Computed values

HSE06 hybrid DFT run on MgSnAsP (Cc) finished: average volume per atom = 26.2 Å³/atom
HSE06 hybrid DFT run on CuScW2O8 (#15) finished: calculated band-gap energy = 1.88 eV